| formula | symmetry | method | result |
|---|---|---|---|
| Zr2Mn2FeAl | Cmcm | DFT (r2SCAN) | density 6.31 g/cm^3; energy above the convex hull of competing phases 51 meV per atom; E_coh 4.61 eV per atom; total density of states (TDOS) at EF 0.81 per eV per atom |
| Lu3Ba4NaH6O6 | P21/c | DFT (r2SCAN) | density 6.13 g/cm^3; energy above the convex hull of competing phases 27 meV per atom; E_coh 4.79 eV per atom |
| Au5Ga6Al6Si | Cm | DFT (r2SCAN) | density 8.09 g/cm^3; energy above the convex hull of competing phases 40 meV per atom; E_coh 3.63 eV per atom; total density of states (TDOS) at EF 0.24 per eV per atom |
| VCuRb2S4 | Fddd | r2SCAN+rVV10 | density 3.32 g/cm^3; energy above the convex hull of competing phases 12 meV per atom; E_coh 4.08 eV per atom |
| Pd16S7 | I-43m | DFT (r2SCAN) | density 8.82 g/cm^3; energy above the convex hull of competing phases -3 meV per atom; E_coh 4.07 eV per atom; total density of states (TDOS) at EF 0.68 per eV per atom |
| Cu3Ni5W | Amm2 | DFT (r2SCAN) | density 10.92 g/cm^3; energy above the convex hull of competing phases 27 meV per atom; E_coh 4.78 eV per atom; total density of states (TDOS) at EF 0.53 per eV per atom |
| BaSc7As4S4 | Pmmm | DFT (r2SCAN) | density 4.38 g/cm^3; E_coh 5.19 eV per atom; total density of states (TDOS) at EF 0.301 per eV per atom |
| CsInH4 | Pnma | DFT (r2SCAN) | density 3.25 g/cm^3; energy above the convex hull of competing phases 21 meV per atom; E_coh 2.22 eV per atom |